Compound & Space group & System & Theory & Debye temperature ΘD from the average sound velocity [K] \\
\hline
Hf3V2In3 & Immm & - & DFT-r2SCAN & 229.9 \\
Sc2RuNi & P4/mmm & - & DFT-HSE06 & 425.0 \\
CoYGe2 & Cmcm, #63 & - & DFT-r2SCAN & 315.0 \\
TaTi & Pmmn, #59 & - & DFT-PBEsol & 254.9 \\
Fe3Ni4Co & I4/mmm, #139 & - & MACE-MPA-0 (machine-learned potential) & 494.2 \\
In2MgGeN4 & I-42m, #121 & - & DFT-PBEsol & 466.8 \\
CdGeTe & P3m1 & - & rVV10 & 167.7 \\
LuGeSi & Cmcm, #63 & using the YGeSi cell parameters & DFT-r2SCAN & 299.6 \\
Fr3HCl2 & P-3m1 & - & HSEsol & 106.7 \\
TaNi2YO6 & R3, #146 & - & DFT-PBEsol & 431.1 \\
Mg5Hg2S7 & I-4m2, #119 & - & DFT-HSE06 & 268.6 \\
Al4GaN2As3 & I-4m2, #119 & - & SG4 & 443.1 \\
BiSr2I & R-3m, #166 & - & DFT-PBEsol & 153.2 \\
WAu2 & P6/mmm & - & DFT-PBEsol & 245.0 \\
NiV & P4/mmm, #123 & - & DFT-PBEsol & 502.0 \\
WSi & P4/nmm, #129 & - & DFT-PBEsol & 504.8 \\
Mg2CdZn2S5 & I-4m2 & - & WC & 299.2 \\
Ta2Li2Se3S & P3m1, #156 & - & DFT-r2SCAN & 340.5 \\
CdMgSTe & R3m, #160 & - & DFT-r2SCAN & 210.9 \\
SnSc4Se3 & Cmmm, #65 & - & DFT-PBEsol & 350.7 \\
CsKZnPb & Ama2 & on the lattice of CsKCdPb & DFT-PBEsol & 91.58 \\
IrNbSi & Pnma, #62 & - & DFT-PBEsol & 452.5 \\
VTa2 & I4/mmm, #139 & - & HSE12 & 192.2 \\
L10 RhV & - & - & DFT-PBEsol & 474.1 \\